TaF(ads) + H(ads) → Ta(ads) + HF(ads) on Al-terminated Al₃Ta(110) by rev-vdW-DF2 (remark: this method missed its lab check; the saddle is only one stage's, and another may be higher; DFT didn't follow the whole path) → transition-state energy relative to the separately adsorbed reactants 2.01 eV
gas-phase reaction WOI3 → WOI2 + I by r2SCAN+rVV10//PBE0-D3(BJ) (remark: not checked against measurements) → molar enthalpy of reaction at 298 K 254.4 kJ/mol
adsorbed WCl₅ on bare Cu(111), coverage 1.14 per nm², intact by vdW-DF2 → shortest bond from adsorbate W to surface Cu 2.82 angstrom
HfSiO4 in I41/amd, Zn on Hf's site, charge -2, atom: Hf with 8 O at 2.02 to 2.31 Å, 3.5 Å from the defect by r2SCAN meta-GGA → ground-state q_Bader(Hf) 2.73 e, Bader charge difference Δq of Hf (defective minus pristine crystal) -0.02 e
wurtzite AlN with In on 33.3% of the cation sites, (0001) film at -1% biaxial strain, one quasi-random Al32In16N48 cell by DFT (PBEsol) (remark: not checked against measurements) → lattice constant a 3.214 angstrom, lattice constant c 5.270 angstrom
amorphous Ga-Zn-O with Ga:Zn = 5:1, O atom (neighbours Ga at 1.85 Å (which has 4 O), Ga at 1.87 Å (5 O), Zn at 2.08 Å (4 O)), defect-free, quenched sample 2 by LAK ΔSCF on r2SCAN geometries (remark: not checked against measurements; a learned potential made the glass) → XPS chemical shift ΔE_b of the O 1s level relative to its mean in the defect-free film -0.06 eV
amorphous Si₃₆O₇₅H₆ cell representing SiO₂ with one OH per six silicon atoms, reaction Si-OH + NH3 → Si-NH2 + H2O of one molecule with one Si-OH bond, at one 1.62 Å bond picked for a low product, with the attacked Si bonded to 4 O, and the leaving O to 1 H and 1 Si at an angle of 114° to the bond by r2SCAN+rVV10 (remark: the glass is a bond-switching model) → reaction zero-point correction ΔZPE (vs. free gas and empty glass, by-product outgassed) -0.02 eV
a-In–Ga–Zn–O with cation ratio In:Ga:Zn = 3:1:1, Ga atom (bonded to 4 O at 1.80 to 1.90 Å), defect-free, quenched sample 3 by LAK on r2SCAN geometries (remark: such values missed their lab check; a learned potential made the glass) → ⁷¹Ga quadrupolar coupling constant C_Q -15.5 MHz
the Σ49 (9-14)[11-2] symmetric tilt grain boundary in bcc Ta by r2SCAN + Landauer transport (remark: this method missed its lab check; may include another fault beside the boundary; may depend on the cell's size) → area-specific resistance 1.56 fΩ m², electron reflection coefficient R (mean) 73.2 %, Landauer conductance per unit cross-sectional area 0.4680 ×10¹⁵ S/m²
wurtzite GaN, F_N-B_Ga, in its lowest form at each charge by HSE06 hybrid DFT (remark: not checked against measurements) → lowest principal elastic dipole moment at charge 0 (positive sign: defect expands the lattice) -19.7 eV, second-largest principal component of the elastic dipole tensor for charge state 0 (positive if the defect expands the lattice) -19.7 eV, highest principal component of the elastic dipole tensor, P_max (charge state 0, positive for expansion of the host) 12.7 eV
β-Ga₂O₃, Oᵢ-Al_Ga, charge +1, spin 1/2, on the Ga site with 6 O at a mean 2.00 Å, about C1 symmetry, nucleus: Al with 6 O at 1.84 to 1.98 Å, part of the defect, 1.91 Å from the atom with the most spin by DD-PBE0 on HSE06 geometries → quadrupole coupling constant C_Q(²⁷Al) -2.31 MHz, Voronoi spin population of the atom 0.000 electrons
monoclinic HfO₂, Hᵢ-F_O, on the O site with 3 Hf neighbours at a mean 2.08 Å, net spin 0 μB at charge +2 and 1 μB at charge +1 by HISS (remark: one charge is never the lowest (negative U); the pair isn't bound at some charges; the host also self-traps holes; such values missed their lab check) → FWHM at 0 K of the luminescence from hole capture by a centre of charge +1 0.56 eV
cyclo[CH2CHCHCHCHCH] adsorbed on Mo/N-terminated β-Mo2N(001) by rev-vdW-DF2 → q_ads (Bader) -0.75 e, adsorption-induced work function shift Δφ for a surface area of 1.08 nm² per adsorbate -0.53 eV, highest unscaled harmonic adsorbate frequency ω_max 3070 cm⁻¹
a-In–Ga–Zn–O with cation ratio In:Ga:Zn = 1:3:2, In atom (bonded to 5 O; 3.51 Å from the defect) at an O vacancy (charge 0; the missing O was bonded to 1 In and 2 Ga; nearest metals Ga at 1.5 Å, Ga at 1.6 Å, In at 2.7 Å, Zn at 3.3 Å and In at 3.5 Å) by r2SCAN meta-GGA (remark: not checked against measurements; a learned potential made the glass; with the core hole its sign may differ) → initial-state In 1s core-level binding energy shift relative to the In average in the defect-free film -0.07 eV, initial-state indium 1s core-electron binding energy minus that of the same atom without the defect -0.19 eV
the reaction CH2NH* → CHNH* + H* on Si-terminated TaSi2(10-12) by r2SCAN+rVV10//rev-vdW-DF2 (remark: the same calculation in rev-vdW-DF2 missed its lab check; the surface itself rearranges) → E_a from the adsorbed reactant 0.87 eV
loss of one H atom from adsorbed SiH₂F to the Mo(321) surface, leaving SiHF* and H* by harmonic transition-state theory on optB88-vdW//rev-vdW-DF2 (remark: the same calculation in rev-vdW-DF2 missed its lab check on barriers) → 200 °C forward rate constant, log10(k/s⁻¹) 12.8, 300 °C forward rate constant, log10(k/s⁻¹) 12.9, 400 °C forward rate constant, log10(k/s⁻¹) 13.0, log10 of the reverse reaction rate per site in s⁻¹ at unit coverages and 300 °C 9.1